Simulation summary

Formula, Case, Functional, Remark, Result
isolated H⁰–Si⁰ atom pair, "zero of energy at infinitely separated atoms, lowest electronic state obtained", scalar-relativistic Hartree-Fock, not checked against measurements, interaction energy at a separation of 0.25 Å 234.2 eV; interaction energy at a separation of 0.3 Å 164.0 eV; interaction energy at a separation of 0.35 Å 121.1 eV; interaction energy at a separation of 0.4 Å 92.86 eV; interaction energy at a separation of 0.45 Å 72.78 eV; interaction energy at a separation of 0.5 Å 57.58 eV
isolated Ar⁰–Cd⁰ atom pair, "zero of energy at infinitely separated atoms, lowest electronic state obtained", scalar-relativistic CCSD(T), not checked against measurements, interaction energy at a separation of 1.4 Å 29.58 eV; interaction energy at a separation of 1.5 Å 20.65 eV; interaction energy at a separation of 1.6 Å 14.49 eV; interaction energy at a separation of 1.8 Å 7.312 eV; interaction energy at a separation of 2 Å 3.837 eV; interaction energy at a separation of 2.2 Å 2.089 eV
isolated Mn⁰–Bi⁰ atom pair, "zero of energy at infinitely separated atoms, lowest electronic state obtained", scalar-relativistic Hartree-Fock, not checked against measurements, interaction energy at a separation of 0.35 Å 7519.7 eV; interaction energy at a separation of 0.4 Å 5144.0 eV; interaction energy at a separation of 0.45 Å 3648.0 eV; interaction energy at a separation of 0.5 Å 2652.8 eV; interaction energy at a separation of 0.6 Å 1443.0 eV; interaction energy at a separation of 0.7 Å 819.2 eV
isolated P⁰–Sr⁰ atom pair, "zero of energy at infinitely separated atoms, lowest electronic state obtained", scalar-relativistic LDA, not checked against measurements, interaction energy at a separation of 0.5 Å 1137.8 eV; interaction energy at a separation of 0.6 Å 640.2 eV; interaction energy at a separation of 0.7 Å 393.3 eV; interaction energy at a separation of 0.8 Å 258.6 eV; interaction energy at a separation of 0.9 Å 174.3 eV; interaction energy at a separation of 1 Å 116.6 eV
isolated O⁰–Fe⁰ atom pair, "zero of energy at infinitely separated atoms, lowest electronic state obtained", scalar-relativistic LDA, not checked against measurements, interaction energy at a separation of 0.9 Å 31.32 eV; interaction energy at a separation of 1 Å 15.24 eV; interaction energy at a separation of 1.1 Å 5.521 eV; interaction energy at a separation of 1.2 Å -0.148 eV; interaction energy at a separation of 1.3 Å -3.833 eV; interaction energy at a separation of 1.4 Å -5.764 eV
an isolated pair of neutral Li and K atoms, "lowest electronic state found, relative to the separate atoms", scalar-relativistic CCSD(T), not checked against measurements, interaction energy at a separation of 2 Å 0.923 eV; interaction energy at a separation of 2.2 Å 0.350 eV; interaction energy at a separation of 2.4 Å -0.075 eV; interaction energy at a separation of 2.6 Å -0.382 eV; interaction energy at a separation of 2.8 Å -0.587 eV
an isolated pair of neutral Pd and Pb atoms, "lowest electronic state found, relative to the separate atoms", scalar-relativistic r²SCAN, "not checked against measurements; lacks spin-orbit coupling, which matters here", interaction energy at a separation of 2 Å 0.391 eV; interaction energy at a separation of 2.2 Å -1.929 eV; interaction energy at a separation of 2.4 Å -2.537 eV
isolated Ne⁰–Re⁰ atom pair, "zero of energy at infinitely separated atoms, lowest electronic state obtained", scalar-relativistic LDA, "not checked against measurements; lacks spin-orbit coupling, which matters here", interaction energy at a separation of 1.5 Å 8.644 eV; interaction energy at a separation of 1.6 Å 5.966 eV; interaction energy at a separation of 1.8 Å 2.775 eV; interaction energy at a separation of 2 Å 1.310 eV; interaction energy at a separation of 2.2 Å 0.641 eV; interaction energy at a separation of 2.4 Å 0.307 eV
isolated Mg⁰–Re⁰ atom pair, "zero of energy at infinitely separated atoms, lowest electronic state obtained", scalar-relativistic ωB97M-V, not checked against measurements, interaction energy at a separation of 0.25 Å 8534.9 eV; interaction energy at a separation of 0.3 Å 5424.2 eV; interaction energy at a separation of 0.35 Å 3622.9 eV; interaction energy at a separation of 0.4 Å 2521.6 eV; interaction energy at a separation of 0.45 Å 1804.0 eV; interaction energy at a separation of 0.5 Å 1309.1 eV
isolated N⁰–Kr⁰ atom pair, "zero of energy at infinitely separated atoms, lowest electronic state obtained", scalar-relativistic CCSD(T), not checked against measurements, interaction energy at a separation of 0.125 Å 11778.9 eV; interaction energy at a separation of 0.15 Å 8481.8 eV; interaction energy at a separation of 0.2 Å 4895.2 eV; interaction energy at a separation of 0.25 Å 3158.9 eV; interaction energy at a separation of 0.3 Å 2133.4 eV; interaction energy at a separation of 0.35 Å 1461.7 eV
isolated Mn⁰–Rb⁰ atom pair, "zero of energy at infinitely separated atoms, lowest electronic state obtained", scalar-relativistic Hartree-Fock, not checked against measurements, interaction energy at a separation of 3.25 Å 0.491 eV; interaction energy at a separation of 3.5 Å 0.256 eV
isolated Zr⁰–Ru⁰ atom pair, "zero of energy at infinitely separated atoms, lowest electronic state obtained", scalar-relativistic CCSD(T), not checked against measurements, interaction energy at a separation of 1.8 Å -5.160 eV; interaction energy at a separation of 2 Å -6.130 eV
isolated Ga⁰–Sr⁰ atom pair, "zero of energy at infinitely separated atoms, lowest electronic state obtained", scalar-relativistic Hartree-Fock, not checked against measurements, interaction energy at a separation of 0.6 Å 1064.3 eV; interaction energy at a separation of 0.7 Å 587.1 eV; interaction energy at a separation of 0.8 Å 345.4 eV; interaction energy at a separation of 0.9 Å 216.5 eV; interaction energy at a separation of 1 Å 142.3 eV; interaction energy at a separation of 1.1 Å 96.18 eV
isolated Al⁰–Rb⁰ atom pair, "zero of energy at infinitely separated atoms, lowest electronic state obtained", scalar-relativistic ωB97M-V, not checked against measurements, interaction energy at a separation of 1.8 Å 6.812 eV; interaction energy at a separation of 2 Å 3.701 eV; interaction energy at a separation of 2.2 Å 1.947 eV; interaction energy at a separation of 2.4 Å 0.908 eV; interaction energy at a separation of 2.6 Å 0.308 eV; interaction energy at a separation of 2.8 Å -0.006 eV
isolated H⁰–Kr⁰ atom pair, "zero of energy at infinitely separated atoms, lowest electronic state obtained", scalar-relativistic CCSD(T), not checked against measurements, interaction energy at a separation of 0.6 Å 57.88 eV; interaction energy at a separation of 0.7 Å 35.33 eV; interaction energy at a separation of 0.8 Å 22.00 eV; interaction energy at a separation of 0.9 Å 14.14 eV; interaction energy at a separation of 1 Å 9.522 eV; interaction energy at a separation of 1.1 Å 6.746 eV
an isolated pair of neutral Rb and Rh atoms, "lowest electronic state found, relative to the separate atoms", scalar-relativistic LDA, not checked against measurements, interaction energy at a separation of 0.3 Å 10055.0 eV; interaction energy at a separation of 0.35 Å 6783.5 eV; interaction energy at a separation of 0.4 Å 4817.5 eV; interaction energy at a separation of 0.45 Å 3402.1 eV; interaction energy at a separation of 0.5 Å 2432.8 eV; interaction energy at a separation of 0.6 Å 1351.0 eV
isolated C⁰–Rh⁰ atom pair, "zero of energy at infinitely separated atoms, lowest electronic state obtained", scalar-relativistic PBE0, not checked against measurements, interaction energy at a separation of 0.15 Å 8894.8 eV; interaction energy at a separation of 0.2 Å 5249.2 eV; interaction energy at a separation of 0.25 Å 3319.8 eV; interaction energy at a separation of 0.3 Å 2174.7 eV; interaction energy at a separation of 0.35 Å 1475.0 eV; interaction energy at a separation of 0.4 Å 1035.8 eV
isolated Mg⁰–Cs⁰ atom pair, "zero of energy at infinitely separated atoms, lowest electronic state obtained", scalar-relativistic CCSD(T), not checked against measurements, interaction energy at a separation of 1.8 Å 10.92 eV; interaction energy at a separation of 2 Å 6.524 eV; interaction energy at a separation of 2.2 Å 4.141 eV; interaction energy at a separation of 2.4 Å 2.750 eV; interaction energy at a separation of 2.6 Å 1.881 eV; interaction energy at a separation of 2.8 Å 1.276 eV
isolated Cl⁰–Os⁰ atom pair, "zero of energy at infinitely separated atoms, lowest electronic state obtained", scalar-relativistic r²SCAN, "not checked against measurements; lacks spin-orbit coupling, which matters here", interaction energy at a separation of 1 Å 129.7 eV; interaction energy at a separation of 1.1 Å 80.57 eV; interaction energy at a separation of 1.2 Å 49.53 eV; interaction energy at a separation of 1.3 Å 30.03 eV; interaction energy at a separation of 1.4 Å 17.60 eV; interaction energy at a separation of 1.5 Å 9.277 eV
isolated Sc⁰–Mo⁰ atom pair, "zero of energy at infinitely separated atoms, lowest electronic state obtained", scalar-relativistic Hartree-Fock, not checked against measurements, interaction energy at a separation of 2 Å 3.480 eV
isolated As⁰–Tc⁰ atom pair, "zero of energy at infinitely separated atoms, lowest electronic state obtained", scalar-relativistic CCSD(T), not checked against measurements, interaction energy at a separation of 0.45 Å 3002.7 eV; interaction energy at a separation of 0.5 Å 2175.4 eV; interaction energy at a separation of 0.6 Å 1144.5 eV; interaction energy at a separation of 0.7 Å 653.5 eV; interaction energy at a separation of 0.8 Å 399.0 eV; interaction energy at a separation of 0.9 Å 252.5 eV
isolated Ba⁰–Os⁰ atom pair, "zero of energy at infinitely separated atoms, lowest electronic state obtained", scalar-relativistic Hartree-Fock, "not checked against measurements; lacks spin-orbit coupling, which matters here", interaction energy at a separation of 1.2 Å 136.3 eV; interaction energy at a separation of 1.3 Å 87.06 eV; interaction energy at a separation of 1.4 Å 55.81 eV; interaction energy at a separation of 1.5 Å 35.81 eV; interaction energy at a separation of 1.6 Å 23.00 eV; interaction energy at a separation of 1.8 Å 9.491 eV
isolated Ge⁰–In⁰ atom pair, "zero of energy at infinitely separated atoms, lowest electronic state obtained", scalar-relativistic r²SCAN, not checked against measurements, interaction energy at a separation of 0.3 Å 9584.0 eV; interaction energy at a separation of 0.35 Å 6433.4 eV; interaction energy at a separation of 0.4 Å 4533.2 eV; interaction energy at a separation of 0.5 Å 2295.4 eV; interaction energy at a separation of 0.6 Å 1251.2 eV; interaction energy at a separation of 0.7 Å 742.2 eV
isolated Xe⁰–Hg⁰ atom pair, "zero of energy at infinitely separated atoms, lowest electronic state obtained", scalar-relativistic CCSD(T), not checked against measurements, interaction energy at a separation of 1.8 Å 17.03 eV; interaction energy at a separation of 2 Å 8.916 eV; interaction energy at a separation of 2.2 Å 4.854 eV; interaction energy at a separation of 2.4 Å 2.712 eV; interaction energy at a separation of 2.6 Å 1.526 eV; interaction energy at a separation of 2.8 Å 0.847 eV